Computed values

According to PBE0-D3(BJ), gaseous Pt(dmae)2 (dmae: 2-dimethylaminoethoxo) has a Pt-L bond length (L bound through O) of 2.004 Å, a Pt-L bond length (L bound through N) of 2.047 Å, a partial charge on the central Pt from IAO population analysis of 0.67 e and a central-atom Pt charge from Bader charge analysis of 0.77 e. According to ωB97X-D3(BJ), the product complex of the gas-phase ligand exchange Pt(acac)2 + Zn(C2H5)2 → Pt(C2H5)(acac) + Zn(C2H5)(acac) (singlet; acac: acetylacetonate) has a r_Pt–O (bond cleaved in the reaction) of 2.06 Å, a Mayer bond order for the platinum–oxygen bond that undergoes cleavage in the reaction of 0.32, a r_Zn–C (bond cleaved in the reaction) of 4.49 Å, a Mayer bond order for the zinc–carbon bond that undergoes cleavage in the reaction of 0.00, a Pt–C separation for the bond created by the reaction of 2.02 Å and a Pt–C Mayer BO (bond made in the reaction) of 1.03. At the ωB97X-D3(BJ) level, the gas-phase protolysis Pt(MeCp)(CH3)3 + HCOOH → Pt(HCOO)(CH3)3 + MeCpH (MeCpH: 1-methylcyclopentadiene) shows a new Pt–O bond length in the first product of 2.23 Å, a Mayer bond index for the Pt-O bond formed in the first product of 0.62, a Hirshfeld partial charge on the Pt atom of the first product of 0.57 e, a distance between the newly bonded H and C atoms in the second product of 1.11 Å and a Mayer bond order (MBO) of the newly formed H–C bond in the second product of 0.92. According to ωB97X-D3(BJ), the gas-phase protolysis Pt(MeCp)(CH3)3 + H2O2 → Pt(MeCp)(CH3)2(OOH) + CH4 has a new Pt–O bond length in the first product of 2.00 Å, a Mayer bond index for the Pt-O bond formed in the first product of 0.77, a Hirshfeld partial charge on the Pt atom of the first product of 0.53 e, a distance between the newly bonded H and C atoms in the second product of 1.10 Å and a Mayer bond order (MBO) of the newly formed H–C bond in the second product of 1.00. At the ωB97X-D3(BJ) level, the reactant complex of the gas-phase ligand exchange Pt(acac)2 + AlCl3 → Pt(acac)Cl + Al(acac)Cl2 (singlet; acac: acetylacetonate) shows a r_Pt–O (bond cleaved in the reaction) of 2.01 Å, a Mayer bond order for the platinum–oxygen bond that undergoes cleavage in the reaction of 0.94, a r_Al–Cl (bond cleaved in the reaction) of 2.11 Å, a Mayer bond order for the aluminum–chlorine bond that undergoes cleavage in the reaction of 1.11, a Pt–Cl separation for the bond created by the reaction of 3.41 Å and a Pt–Cl Mayer BO (bond made in the reaction) of 0.05. According to ωB97X-D3(BJ), the product complex of the gas-phase ligand exchange Pt(acac)2 + AlH3 → PtH(acac) + AlH2(acac) (singlet; acac: acetylacetonate) has a r_Pt–O (bond cleaved in the reaction) of 2.00 Å, a Mayer bond order for the platinum–oxygen bond that undergoes cleavage in the reaction of 0.51, a r_Al–H (bond cleaved in the reaction) of 2.10 Å, a Mayer bond order for the aluminum–hydrogen bond that undergoes cleavage in the reaction of 0.22, a Pt–H separation for the bond created by the reaction of 1.57 Å and a Pt–H Mayer BO (bond made in the reaction) of 0.75. According to ωB97X-D3(BJ), gaseous Pt(OH) (name: hydroxoplatinum) has a platinum–oxygen distance of 1.875 Å. At the ωB97X-D3(BJ) level, gaseous Pt(O2CH)2 (name: bis(formato)platinum) shows a distance from the platinum centre to a ligand oxygen atom of 2.054 Å, a minimum O-Pt-O angle of 63 degrees and a widest O–Pt–O angle of 180 degrees. According to ωB97X-D3(BJ), gaseous PtO⁻ (doublet, anion of: platinum monoxide) has a platinum–oxygen distance of 1.768 Å. According to ωB97X-D3(BJ), the gas-phase ligand exchange Pt(acac)2 + SiH2Cl2 → Pt(acac)Cl + SiH2ClOC(CH3)(CHC(CH3)(O)) (acac: acetylacetonate) has a Pt–O interatomic distance for the bond that reacts in the first reactant of 1.99 Å, a MBO of the reacting Pt–O bond in reactant 1 of 1.21, a Hirshfeld stockholder charge of the first reactant's platinum atom of 0.34 e, a separation between the Si and Cl atoms of the second reactant's reacting bond of 2.04 Å, a Mayer bond order in reactant 2 of the Si–Cl bond involved in the reaction of 1.18 and a Hirshfeld charge at the Si center of the second reactant of 0.35 e. According to ωB97X-D3(BJ), the transition state of the gas-phase protolysis Pt(acac)2 + HI → Pt(acac)I + Hacac (singlet path; Hacac: acetylacetone (enol), acac: acetylacetonate) has a breaking platinum–oxygen bond distance of 2.01 Å, a breaking-bond Pt-O MBO of 0.71, a breaking hydrogen–iodine bond distance of 2.29 Å, a breaking-bond H-I MBO of 0.23, a distance between the Pt and I atoms of the bond being made of 3.00 Å and a Mayer bond order between the bond-forming Pt and I atoms of 0.44. According to PBE0-D3(BJ), gaseous PtO2 has a bond length between the central Pt atom and the ligand O atom of 1.678 Å, a q(Pt) from IAO population analysis, central atom of 1.05 e and a central-atom Pt net charge from Bader charge analysis of 1.21 e. According to ωB97X-D3(BJ), an intermediate of the gas-phase ligand exchange Pt(acac)2 + Si2H6 → PtH(acac) + CH3C(O)CHC(CH3)OSiH2SiH3 (singlet, whose only reacting bonds are the old Pt-O and the new Pt-H; acac: acetylacetonate) has a r_Pt–O (bond cleaved in the reaction) of 1.99 Å, a Mayer bond order for the platinum–oxygen bond that undergoes cleavage in the reaction of 0.86, a r_Si–H (bond cleaved in the reaction) of 2.57 Å, a Mayer bond order for the silicon–hydrogen bond that undergoes cleavage in the reaction of 0.09, a Pt–H separation for the bond created by the reaction of 1.54 Å and a Pt–H Mayer BO (bond made in the reaction) of 0.87.